hybrid DFT (HSE06) predicts that the C_Si–S_Si center in diamond cubic Si (space group #227) (charge +1, spin 1/2, about C3v symmetry, nucleus: Si with 4 Si at 2.34 to 2.41 Å, 3.75 Å from the atom with the most spin, mean of 6 alike) (remark: sensitive to the k-mesh; the isotropic part lacks core polarization) has a weakest principal silicon-29 hyperfine coupling of -8.59 MHz, a ²⁹Si hyperfine parameter A_2 (principal values ordered by magnitude) of -9.11 MHz and a largest-magnitude principal value of the ²⁹Si hyperfine tensor of -13.4 MHz.

hybrid DFT (HSE06) predicts that the point defect Mn_Si in 4H-SiC (space group #186) (4H polytype, charge -2, spin 5/2, on the hexagonal site of Si, about C3v symmetry, nucleus: Si with 4 C at 1.82 to 1.90 Å, 3.08 Å from the atom with the most spin, mean of 3 alike) (remark: the isotropic part lacks core polarization) has a weakest principal silicon-29 hyperfine coupling of -4.24 MHz, a ²⁹Si hyperfine parameter A_2 (principal values ordered by magnitude) of -4.66 MHz and a largest-magnitude principal value of the ²⁹Si hyperfine tensor of -5.90 MHz.

hybrid DFT (HSE06) predicts that the point defect Si_i in alpha-quartz SiO2 (space group #154) (charge +1, spin 1/2, about C1 symmetry, nucleus: Si with 2 O at 1.61 to 1.85 Å and 1 Si at 2.30 Å, part of the defect and with the most spin) (remark: the state is in doubt; the isotropic part lacks core polarization) has a weakest principal silicon-29 hyperfine coupling of -591 MHz, a ²⁹Si hyperfine parameter A_2 (principal values ordered by magnitude) of -598 MHz and a largest-magnitude principal value of the ²⁹Si hyperfine tensor of -818 MHz.

hybrid DFT (HSE06) gives C on N's site next to interstitial H in beta-Si3N4 (space group P63/m) (charge -1, spin 1/2, on the N site with 3 Si at a mean 1.74 Å, about Cs symmetry, nucleus: Si with 4 N at 1.71 to 1.73 Å, 3.11 Å from the atom with the most spin, mean of 2 alike) (remark: this charge is never the stable one; the isotropic part lacks core polarization) a weakest principal silicon-29 hyperfine coupling of -85.8 MHz, a ²⁹Si hyperfine parameter A_2 (principal values ordered by magnitude) of -86.2 MHz and a largest-magnitude principal value of the ²⁹Si hyperfine tensor of -97.9 MHz.